Relaxed structures from a DFT study of P on In's site near the interface of pseudomorphic In0.5Ga0.5As on InP(001)

They can include metastable forms and reference structures, such as a clean host or a free molecule. Learned potentials proposed many of the starting structures, and made any amorphous part.

A periodic cell (As112Ga48In143P81), relaxed in HSE06:
384
Lattice="11.8138 11.8138 0 -11.8138 11.8138 0 0 0 35.5036" pbc="T T T"
As -1.541 1.582 0.746
As 1.53 4.346 0.739
As -7.454 7.493 0.741
As -1.546 7.489 0.745
As 4.36 7.482 0.746
As -4.389 10.265 0.729
As 1.518 10.254 0.749
As 7.431 10.257 0.748
As -7.45 13.391 0.735
As -1.552 13.395 0.741
As 4.358 13.397 0.748
As -4.384 16.161 0.743
As 1.52 16.168 0.741
As 7.434 16.171 0.749
As -1.546 19.301 0.746
As 1.528 22.073 0.743
In -0.007 0.01 2.18
Ga -2.961 2.966 2.229
Ga 2.947 2.96 2.225
In -5.918 5.925 2.179
In -0.007 5.915 2.173
In 5.898 5.915 2.18
Ga -8.87 8.873 2.23
Ga -2.969 8.877 2.22
Ga 2.942 8.868 2.229
Ga 8.851 8.87 2.231
In -5.917 11.825 2.176
In -0.016 11.826 2.178
In 5.895 11.826 2.18
Ga -2.965 14.777 2.23
Ga 2.939 14.782 2.229
In -0.011 17.732 2.182
As -1.601 4.462 3.671
As 4.304 4.457 3.671
As -4.317 7.373 3.67
As 1.59 7.365 3.671
As -7.509 10.369 3.672
As -1.609 10.369 3.67
As 4.302 10.367 3.671
As 10.212 10.367 3.672
As -10.219 13.273 3.671
As -4.318 13.274 3.673
As 1.587 13.276 3.67
As 7.498 13.275 3.671
As -1.605 16.274 3.673
As 4.302 16.278 3.67
As -4.316 19.179 3.673
As 1.591 19.183 3.673
In -0.003 2.959 5.117
In -5.913 8.868 5.121
In -0.009 8.867 5.115
In 5.901 8.866 5.118
In -5.912 14.772 5.122
In -0.007 14.774 5.121
In 5.9 14.776 5.117
In -0.005 20.68 5.122
Ga -2.958 5.915 5.158
Ga 2.948 5.91 5.16
Ga -8.864 11.819 5.163
Ga -2.961 11.82 5.163
Ga 2.946 11.82 5.159
Ga 8.855 11.819 5.16
Ga -2.959 17.725 5.163
Ga 2.948 17.728 5.163
As -4.324 4.426 6.607
As 1.584 4.423 6.609
As -1.587 7.394 6.609
As 4.321 7.392 6.607
As -10.23 10.331 6.612
As -4.325 10.332 6.613
As 1.58 10.331 6.607
As 7.49 10.331 6.609
As -7.492 13.299 6.612
As -1.587 13.3 6.611
As 4.32 13.301 6.607
As 10.229 13.299 6.607
As -4.324 16.237 6.612
As 1.582 16.239 6.611
As -1.585 19.206 6.611
As 4.321 19.208 6.611
In -0.001 0.001 8.08
Ga -2.954 2.953 8.075
Ga 2.953 2.953 8.081
In -5.907 5.908 8.08
In -0.001 5.908 8.077
In 5.906 5.908 8.08
Ga -8.86 8.86 8.084
Ga -2.954 8.861 8.081
Ga 2.952 8.86 8.076
Ga 8.859 8.86 8.08
In -5.908 11.815 8.084
In -0.002 11.814 8.08
In 5.905 11.815 8.076
Ga -2.954 14.766 8.084
Ga 2.952 14.768 8.08
In -0.001 17.722 8.083
As -1.588 4.425 9.544
As 4.318 4.427 9.549
As -4.312 7.38 9.55
As 1.596 7.38 9.545
As 4.318 10.333 9.544
As 10.226 10.334 9.548
As -10.219 13.287 9.549
As 1.594 13.287 9.549
As 7.502 13.287 9.545
As 4.319 16.241 9.549
As -4.313 19.194 9.549
As -7.494 10.333 9.553
As -1.589 10.333 9.55
As -4.312 13.286 9.554
As -1.588 16.24 9.552
As 1.595 19.194 9.552
In 0.003 2.95 11.018
Ga -2.948 5.898 11.014
Ga 2.957 5.903 11.017
In -5.901 8.856 11.023
In 0.006 8.855 11.016
In 5.91 8.857 11.017
Ga -8.857 11.81 11.02
Ga -2.949 11.807 11.024
Ga 2.958 11.807 11.015
Ga 8.864 11.809 11.016
In -5.904 14.764 11.021
In 0.005 14.762 11.022
In 5.912 14.762 11.016
Ga -2.95 17.716 11.02
Ga 2.959 17.714 11.022
In 0.003 20.671 11.02
As -4.312 4.428 12.485
As 1.59 4.431 12.486
As -1.572 7.361 12.481
As 4.33 7.368 12.486
As -10.223 10.338 12.489
As -4.312 10.333 12.496
As 1.593 10.335 12.486
As 7.499 10.336 12.486
As -7.486 13.277 12.489
As -1.576 13.273 12.492
As 4.333 13.271 12.483
As 10.237 13.274 12.486
As -4.316 16.244 12.49
As 1.594 16.241 12.492
As -1.577 19.181 12.488
As 4.332 19.181 12.491
Ga -2.945 2.943 13.937
Ga -2.935 8.838 13.935
Ga -8.853 8.852 13.939
Ga 2.963 8.85 13.937
Ga -8.855 14.761 13.938
Ga -2.947 14.758 13.939
Ga 2.967 14.75 13.937
Ga -2.945 20.665 13.937
In -5.894 5.895 13.979
In 0.009 5.897 13.982
In -11.807 11.806 13.98
In -5.901 11.806 13.98
In 0.011 11.8 13.98
In 5.917 11.804 13.979
In -5.9 17.713 13.98
In 0.008 17.711 13.981
As -1.585 4.392 15.427
As 4.316 4.399 15.427
As -4.288 7.385 15.426
As 1.609 7.395 15.428
As -7.497 10.306 15.427
As -1.577 10.287 15.424
As 4.325 10.298 15.425
As 10.229 10.3 15.426
As -10.211 13.307 15.427
As -4.302 13.302 15.427
As 1.618 13.291 15.426
As 7.518 13.299 15.425
As -1.587 16.208 15.427
As 4.332 16.198 15.422
As -4.298 19.208 15.426
As 1.61 19.208 15.426
In 0.007 2.94 16.928
Ga -2.938 5.882 16.881
Ga 2.964 5.898 16.876
In 0.025 8.847 16.934
In 5.921 8.846 16.922
In -5.883 8.85 16.904
Ga -8.857 11.806 16.872
Ga -2.943 11.785 16.854
Ga 2.975 11.792 16.878
Ga 8.872 11.798 16.871
In 0.016 14.747 16.909
In 5.926 14.748 16.927
In -5.9 14.76 16.921
Ga -2.941 17.708 16.873
Ga 2.975 17.701 16.857
In 0.011 20.659 16.923
As -1.512 13.154 18.323
As 1.565 16.306 18.334
As 4.411 19.083 18.326
As -4.343 4.482 18.375
As 1.542 4.513 18.359
As -1.526 7.282 18.359
As 4.392 7.277 18.361
As -10.27 10.418 18.356
As -4.369 10.423 18.353
As 1.577 10.399 18.375
As 7.461 10.408 18.356
As -7.438 13.193 18.355
As 4.403 13.168 18.364
As 10.291 13.177 18.361
As -4.362 16.323 18.355
As -1.518 19.087 18.358
In -5.886 5.887 19.949
In -8.814 8.845 19.873
In -2.95 8.855 19.909
In -2.941 14.711 19.866
In 2.977 14.743 19.904
In -8.855 14.758 19.917
In 0.033 17.687 19.939
In -2.937 20.656 19.921
In 0.008 5.899 19.964
In 3.009 8.845 19.952
In -5.906 11.808 19.964
In 0.02 11.791 19.95
In 5.937 11.784 19.977
In 8.875 14.714 19.951
In -5.885 17.716 19.972
In 0.001 23.602 19.974
P -1.428 16.132 21.329
P 1.545 19.182 21.343
P 1.47 1.49 21.414
P -1.467 4.401 21.419
P -4.435 7.401 21.406
P 1.481 7.401 21.419
P -7.382 10.313 21.41
P -1.467 10.312 21.406
P -4.436 13.311 21.408
P 1.507 13.271 21.399
P -7.372 16.22 21.414
P 4.474 16.188 21.398
P -4.391 19.186 21.43
P -1.444 22.084 21.434
P 4.522 10.277 21.476
P 7.416 13.229 21.477
In -2.837 17.656 22.806
In 2.981 17.69 22.841
In 0.007 2.949 22.908
In -2.954 5.906 22.865
In 2.96 5.9 22.87
In -5.91 8.857 22.899
In 0.001 8.86 22.902
In -8.876 11.799 22.879
In -2.95 11.815 22.861
In 2.986 11.786 22.869
In 0.032 14.737 22.879
In 5.932 14.739 22.906
In -5.898 14.774 22.913
In 0.039 20.552 22.864
In 6.006 8.809 22.988
In 8.91 11.722 22.953
P -1.417 19.094 24.248
P -4.428 10.346 24.35
P -1.48 13.29 24.347
P 1.542 16.191 24.325
P -4.394 16.274 24.333
P 4.415 19.189 24.348
P 1.446 22.125 24.339
P -4.432 4.443 24.357
P 1.481 4.44 24.366
P -1.486 7.38 24.356
P 4.416 7.389 24.372
P 1.478 10.349 24.357
P -7.393 13.283 24.354
P 4.452 13.257 24.361
P 10.32 13.297 24.374
P 7.46 10.274 24.626
In 0.022 17.692 25.708
In -2.969 2.974 25.841
In 2.956 2.955 25.831
In -0.007 5.915 25.829
In 5.977 5.979 25.795
In -2.96 8.866 25.826
In 2.937 8.875 25.84
In -5.91 11.815 25.824
In -0.007 11.825 25.826
In 11.743 11.754 25.804
In 2.978 14.742 25.827
In -2.953 14.781 25.819
In 5.894 17.729 25.826
In 2.935 20.673 25.82
P 8.783 8.962 25.947
In 5.884 11.838 25.909
P 1.429 1.447 27.276
P -1.484 4.444 27.307
P 4.468 4.481 27.273
P -4.441 7.392 27.298
P 1.464 7.393 27.306
P 7.42 7.652 27.251
P -7.395 10.34 27.29
P -1.483 10.346 27.297
P 10.074 10.322 27.269
P 4.373 10.373 27.333
P -4.436 13.301 27.289
P 1.452 13.316 27.302
P 7.346 13.353 27.334
P -1.474 16.285 27.26
P 4.404 16.27 27.302
P 1.425 19.196 27.258
In -2.935 17.816 28.692
In -0.095 20.663 28.694
In -0.008 2.955 28.763
In -2.967 5.922 28.777
In 2.958 5.918 28.761
In -5.92 8.871 28.766
In -0.013 8.873 28.775
In 5.854 8.943 28.819
In -8.88 11.818 28.754
In -2.964 11.826 28.766
In 2.902 11.854 28.802
In 8.779 11.884 28.833
In -5.909 14.789 28.752
In -0.031 14.806 28.758
In 5.866 14.822 28.801
In 2.91 17.754 28.757
P 1.479 4.431 30.228
P -1.493 7.404 30.248
P -4.437 10.342 30.238
P -7.403 13.314 30.218
P -1.499 13.322 30.233
P -4.425 16.312 30.174
P 1.457 16.261 30.241
P 4.398 19.222 30.232
P 1.408 22.148 30.177
P -1.496 1.516 30.26
P -4.442 4.455 30.262
P 4.406 7.409 30.251
P 1.453 10.346 30.261
P 7.348 10.373 30.299
P 4.396 13.328 30.262
P -1.511 19.236 30.252
In 2.946 2.963 31.724
In -5.935 5.938 31.703
In -0.005 5.915 31.69
In 5.903 5.926 31.686
In -2.968 8.876 31.734
In 2.931 8.878 31.746
In -5.924 11.832 31.682
In -0.028 11.84 31.704
In 11.797 11.822 31.688
In 5.865 11.857 31.74
In -2.974 14.818 31.693
In 2.923 14.798 31.745
In -0.02 17.742 31.696
In 2.904 20.697 31.694
In -2.971 2.984 31.751
In 8.836 8.887 31.754
P 1.46 1.464 33.179
P -1.477 4.473 33.197
P 4.431 4.465 33.178
P -4.454 7.383 33.193
P 1.455 7.371 33.194
P 7.359 7.377 33.198
P -7.411 10.373 33.16
P -1.49 10.375 33.193
P 4.408 10.375 33.21
P 10.33 10.379 33.198
P -4.449 13.304 33.16
P 1.448 13.29 33.197
P 7.362 13.299 33.21
P -1.494 16.287 33.184
P 4.416 16.289 33.197
P 1.451 19.2 33.184
In -0.008 2.962 34.639
In -5.935 8.885 34.629
In -0.016 8.875 34.642
In -5.917 14.781 34.635
In -0.024 14.789 34.643
In -0.014 20.691 34.648
In -2.967 5.927 34.691
In 2.947 5.916 34.684
In 5.889 8.876 34.651
In -8.872 11.826 34.682
In -2.976 11.842 34.675
In 2.926 11.834 34.702
In 8.846 11.833 34.699
In 5.887 14.796 34.655
In -2.969 17.736 34.694
In 2.933 17.746 34.69

A periodic cell (As112Ga48In143P81, charge -1, net moment 1 μB), relaxed in HSE06:
384
Lattice="11.8138 11.8138 0 -11.8138 11.8138 0 0 0 35.5036" pbc="T T T"
As -1.544 1.563 0.741
As 1.525 4.331 0.741
As -7.452 7.472 0.74
As -1.544 7.47 0.741
As 4.365 7.472 0.742
As -4.384 10.239 0.739
As 1.529 10.243 0.744
As 7.435 10.241 0.741
As -7.453 13.374 0.741
As -1.541 13.38 0.742
As 4.367 13.381 0.741
As -4.378 16.148 0.741
As 7.434 16.147 0.741
As 1.529 16.151 0.74
As -1.543 19.285 0.74
As 1.526 22.053 0.741
Ga 2.946 2.948 2.224
In -0.006 5.903 2.174
In 5.902 5.904 2.173
Ga -2.963 8.856 2.222
Ga 2.949 8.857 2.224
Ga 8.855 8.858 2.223
In -5.914 11.81 2.174
In -0.006 11.812 2.175
In 5.902 11.811 2.173
In 11.807 11.811 2.173
Ga -2.959 14.765 2.224
Ga 2.949 14.767 2.223
Ga 8.855 14.764 2.224
In -0.006 17.72 2.173
In 5.9 17.718 2.171
Ga 2.946 20.672 2.224
As -1.603 4.451 3.671
As 4.304 4.45 3.669
As -4.316 7.356 3.67
As 1.592 7.357 3.669
As -7.51 10.357 3.671
As -1.604 10.358 3.668
As 4.306 10.359 3.67
As 10.212 10.358 3.671
As -10.223 13.263 3.671
As -4.316 13.264 3.669
As 1.593 13.266 3.669
As 7.499 13.264 3.671
As -1.602 16.266 3.67
As 4.305 16.266 3.67
As -4.314 19.171 3.67
As 1.592 19.171 3.671
In -0.004 2.952 5.117
In -5.911 8.859 5.117
In -0.004 8.859 5.114
In 5.904 8.86 5.115
In -5.911 14.766 5.115
In -0.003 14.767 5.115
In 5.904 14.767 5.116
In -0.003 20.674 5.117
Ga -2.958 5.905 5.158
Ga 2.95 5.905 5.157
Ga -8.864 11.812 5.159
Ga -2.958 11.812 5.157
Ga 2.95 11.813 5.157
Ga 8.857 11.812 5.159
Ga -2.957 17.72 5.158
Ga 2.95 17.72 5.159
As -4.326 4.421 6.61
As 1.581 4.421 6.609
As -1.587 7.39 6.608
As 4.32 7.39 6.607
As -10.232 10.328 6.611
As -4.326 10.328 6.609
As 1.581 10.328 6.607
As 7.489 10.328 6.609
As -7.494 13.297 6.609
As -1.587 13.297 6.607
As 4.32 13.298 6.608
As 10.227 13.297 6.61
As -4.325 16.235 6.608
As 1.582 16.235 6.609
As -1.587 19.204 6.609
As 4.32 19.204 6.61
In -0.001 0.001 8.08
Ga -2.954 2.953 8.079
Ga 2.952 2.953 8.079
In -5.908 5.907 8.079
In -0.001 5.907 8.078
In 5.906 5.907 8.077
Ga -8.861 8.86 8.081
Ga -2.955 8.86 8.079
Ga 2.953 8.86 8.077
Ga 8.859 8.86 8.079
In -5.908 11.814 8.079
In -0.001 11.814 8.077
In 5.906 11.814 8.078
Ga -2.954 14.767 8.077
Ga 2.952 14.767 8.079
In -0.001 17.721 8.079
As -1.591 4.43 9.549
As 4.316 4.431 9.547
As -4.315 7.384 9.549
As 1.592 7.384 9.547
As -7.498 10.337 9.55
As -1.591 10.338 9.547
As 4.315 10.337 9.547
As 10.222 10.337 9.549
As -10.222 13.291 9.55
As -4.315 13.291 9.547
As 1.591 13.29 9.548
As 7.498 13.291 9.549
As -1.592 16.244 9.548
As 4.315 16.244 9.549
As -4.316 19.197 9.548
As 1.591 19.197 9.549
In 0.002 2.956 11.02
Ga -2.952 5.908 11.019
Ga 2.955 5.909 11.017
In -5.904 8.862 11.021
In 0.003 8.863 11.017
In 5.909 8.863 11.019
Ga -8.859 11.815 11.02
Ga -2.951 11.816 11.017
Ga 2.955 11.814 11.017
Ga 8.862 11.815 11.019
In -5.905 14.769 11.018
In 0.002 14.769 11.019
In 5.908 14.769 11.02
Ga -2.952 17.722 11.018
Ga 2.955 17.721 11.019
In 0.001 20.676 11.02
As -4.321 4.44 12.488
As 1.587 4.441 12.488
As -1.58 7.378 12.486
As 4.325 7.377 12.487
As -10.228 10.347 12.489
As -4.318 10.349 12.488
As 1.587 10.347 12.487
As 7.493 10.346 12.488
As -7.488 13.285 12.488
As -1.582 13.284 12.487
As 4.325 13.283 12.487
As 10.232 13.284 12.488
As -4.32 16.253 12.488
As 1.586 16.253 12.489
As -1.582 19.19 12.488
As 4.325 19.19 12.489
Ga -2.95 2.957 13.939
Ga 2.959 2.958 13.939
Ga -8.857 8.862 13.94
Ga -2.945 8.866 13.937
Ga 2.958 8.864 13.939
Ga 8.864 8.863 13.94
Ga -2.949 14.77 13.939
Ga 2.957 14.768 13.939
In 0.003 0.003 13.983
In -5.904 5.909 13.983
In 0.006 5.912 13.982
In 5.912 5.911 13.981
In -5.902 11.818 13.982
In 0.005 11.817 13.981
In 5.91 11.816 13.982
In 0.003 17.723 13.982
As -1.592 4.412 15.424
As 4.316 4.411 15.428
As -4.304 7.414 15.42
As 1.604 7.412 15.428
As -7.499 10.317 15.425
As -1.587 10.316 15.429
As 4.314 10.316 15.427
As 10.221 10.316 15.427
As -10.211 13.32 15.424
As -4.304 13.318 15.428
As 1.602 13.315 15.428
As 7.508 13.317 15.426
As -1.593 16.222 15.427
As 4.313 16.22 15.427
As -4.305 19.224 15.427
As 1.6 19.223 15.427
In 0.007 2.961 16.921
Ga -2.947 5.917 16.867
Ga 2.964 5.914 16.876
In -5.899 8.865 16.919
In 0.015 8.868 16.93
In 5.914 8.865 16.925
Ga -8.854 11.819 16.87
Ga -2.945 11.818 16.873
Ga 2.96 11.816 16.876
Ga 8.865 11.818 16.874
In -5.898 14.775 16.927
In 0.005 14.769 16.924
In 5.911 14.768 16.926
Ga -2.947 17.724 16.875
Ga 2.956 17.721 16.873
In 0.005 20.677 16.926
As -4.368 4.535 18.346
As 4.381 19.107 18.347
As 1.544 4.529 18.354
As -1.527 7.299 18.353
As 4.384 7.297 18.362
As -10.271 10.435 18.35
As -4.366 10.434 18.353
As 1.556 10.429 18.369
As 7.448 10.433 18.357
As -7.436 13.205 18.353
As -1.529 13.202 18.359
As 4.379 13.196 18.36
As 10.286 13.207 18.35
As -4.364 16.342 18.36
As 1.538 16.338 18.357
As -1.529 19.107 18.357
In -2.946 2.971 19.902
In 2.963 2.962 19.917
In -8.85 8.862 19.907
In -2.949 8.864 19.913
In 2.989 8.872 19.94
In -2.94 14.777 19.924
In 2.957 14.767 19.916
In -2.941 20.682 19.92
In 0.005 0.004 19.958
In -5.907 5.907 19.962
In 0.016 5.922 19.961
In -5.898 11.824 19.961
In 0.009 11.816 19.964
In 5.92 11.818 19.973
In -5.892 17.731 19.974
In 0.007 17.726 19.971
P 1.477 1.506 21.406
P -1.461 4.424 21.401
P -4.435 7.409 21.407
P 1.489 7.413 21.416
P 7.398 7.409 21.423
P -7.371 10.322 21.403
P -1.466 10.318 21.411
P -4.432 13.322 21.413
P 1.482 13.309 21.417
P 7.39 13.335 21.395
P -7.368 16.23 21.412
P -1.469 16.237 21.426
P 4.436 16.224 21.415
P 1.482 19.23 21.4
P -1.461 22.138 21.404
P 4.488 10.307 21.452
In 0.011 2.972 22.9
In -2.95 5.91 22.865
In 2.98 5.923 22.884
In -5.909 8.864 22.903
In 0.009 8.864 22.907
In -8.854 11.818 22.866
In -2.951 11.819 22.869
In 2.972 11.809 22.874
In 8.872 11.829 22.865
In -5.896 14.783 22.919
In 0.004 14.77 22.907
In 5.912 14.763 22.903
In -2.956 17.728 22.915
In 2.944 17.724 22.865
In -0.009 20.672 22.915
In 5.962 8.841 22.977
P -1.471 1.495 24.346
P -10.326 10.353 24.348
P -4.426 4.443 24.354
P 1.494 4.45 24.354
P -1.478 7.379 24.356
P 4.452 7.36 24.393
P -4.426 10.347 24.356
P 1.489 10.344 24.361
P 7.479 10.354 24.411
P -7.385 13.29 24.354
P -1.481 13.285 24.359
P 4.446 13.269 24.367
P -4.443 16.265 24.386
P 1.475 16.258 24.363
P -1.5 19.235 24.389
P 4.422 19.192 24.353
P 9.489 9.511 25.198
In 0.003 0.015 25.818
In -2.949 2.957 25.822
In 2.97 2.971 25.832
In 0.007 5.91 25.832
In -2.953 8.863 25.827
In 2.971 8.862 25.831
In -5.91 11.818 25.831
In 0.004 11.816 25.829
In -2.954 14.778 25.829
In 2.954 14.762 25.82
In -0.042 17.714 25.838
In 5.902 17.723 25.826
In 2.944 20.68 25.821
In 5.911 11.783 25.864
In -5.831 17.788 25.943
P 7.531 7.532 27.158
P 10.282 10.336 27.204
P 1.487 1.494 27.292
P -1.476 4.433 27.301
P 4.439 4.437 27.304
P -4.434 7.385 27.299
P 1.482 7.383 27.304
P -7.389 10.337 27.299
P -1.476 10.338 27.302
P 4.442 10.309 27.332
P -4.436 13.293 27.303
P 1.476 13.291 27.305
P 7.377 13.303 27.299
P 4.423 16.248 27.298
P -1.506 16.251 27.326
P 1.461 19.196 27.285
In 5.968 8.743 28.705
In -3.072 17.777 28.703
In -0.08 20.642 28.72
In -0.005 2.943 28.766
In -2.956 5.907 28.771
In 2.955 5.895 28.779
In -5.914 8.861 28.769
In 0.002 8.857 28.77
In -8.88 11.81 28.765
In -2.96 11.815 28.77
In 2.958 11.802 28.768
In 8.813 11.774 28.754
In -5.922 14.766 28.779
In -0.015 14.772 28.764
In 5.897 14.771 28.77
In 2.936 17.724 28.763
P 1.468 4.415 30.247
P -1.485 7.39 30.246
P 4.419 7.385 30.246
P -4.431 10.328 30.245
P 1.478 10.328 30.248
P 7.353 10.298 30.232
P -7.404 13.283 30.246
P -1.487 13.294 30.247
P 4.419 13.297 30.245
P 10.312 13.271 30.215
P -4.434 16.23 30.244
P 1.472 16.236 30.242
P 7.382 16.238 30.244
P -1.525 19.178 30.225
P 4.413 19.204 30.239
P 1.43 22.125 30.197
In 2.942 2.945 31.733
In -0.006 5.902 31.698
In 5.893 5.894 31.689
In -2.959 8.859 31.733
In 2.953 8.851 31.728
In 8.851 8.857 31.716
In -5.918 11.809 31.697
In -0.006 11.811 31.696
In 5.901 11.798 31.684
In 11.796 11.802 31.677
In -2.966 14.768 31.726
In 2.945 14.767 31.728
In 8.855 14.751 31.717
In -0.025 17.724 31.677
In 5.896 17.722 31.692
In 2.918 20.677 31.704
P -1.482 4.441 33.185
P 4.424 4.442 33.196
P -4.445 7.361 33.19
P 1.464 7.359 33.193
P -7.401 10.348 33.178
P -1.477 10.355 33.194
P 4.428 10.355 33.192
P 10.332 10.352 33.186
P -10.36 13.256 33.182
P -4.444 13.263 33.192
P 1.465 13.268 33.192
P 7.368 13.261 33.183
P -1.479 16.262 33.188
P 4.428 16.264 33.19
P -4.446 19.17 33.184
P 1.454 19.172 33.18
In -0.009 2.945 34.635
In -5.924 8.859 34.632
In -0.006 8.856 34.641
In 5.902 8.853 34.635
In -5.915 14.761 34.64
In -0.009 14.767 34.637
In 5.902 14.762 34.633
In -0.011 20.671 34.634
In -2.962 5.9 34.682
In 2.945 5.901 34.687
In -8.873 11.808 34.681
In -2.962 11.81 34.688
In 2.948 11.811 34.685
In 8.852 11.809 34.681
In -2.964 17.719 34.68
In 2.941 17.722 34.678
